Calculated properties

Calculations on InMnBa2Te5 (Cmc21, No. 36) with r2SCAN+rVV10 yield an average Bader charge of Ba of 1.40 e, an average Bader charge of Mn of 0.99 e, an average Bader charge of In of 0.79 e and an average Bader charge of Te of -0.91 e. With DFT (r2SCAN), we obtain for SnLa8Ge5 (I-4, No. 82) an average Bader charge of La of 1.40 e, an average Bader charge of Sn of -1.79 e and an average Bader charge of Ge of -1.88 e. Calculations on V2GaO6 (Cm, No. 8) with r2SCAN+U yield an average Bader charge of Ga of 2.05 e, an average Bader charge of V of 2.25 e and an average Bader charge of O of -1.09 e. Calculations on Mg2Sr2Ba (P4/mbm, No. 127) with DFT (r2SCAN) yield an average Bader charge of Ba of 0.88 e, an average Bader charge of Sr of 1.03 e and an average Bader charge of Mg of -1.47 e.